Simulation summary

ThRu in Pnma
functional: r²SCAN
D_calc: 12.36 g cm⁻³
decomposition energy ΔEd (compound minus competing phases): 43 meV atom⁻¹
cohesive energy of the solid: 6.62 eV/atom
DOS at EF: 0.49 per eV per atom

LaRh2P2 in I4/mmm
functional: r²SCAN
D_calc: 8.14 g cm⁻³
decomposition energy ΔEd (compound minus competing phases): 77 meV atom⁻¹
cohesive energy of the solid: 5.48 eV/atom
DOS at EF: 0.63 per eV per atom

LaGeAsO6 in P312
functional: r²SCAN
D_calc: 5.74 g cm⁻³
decomposition energy ΔEd (compound minus competing phases): 47 meV atom⁻¹
cohesive energy of the solid: 5.38 eV/atom

1T-Ta2CS2 in P-3m1
functional: r²SCAN
D_calc: 8.75 g cm⁻³
cohesive energy of the solid: 6.95 eV/atom
DOS at EF: 0.27 per eV per atom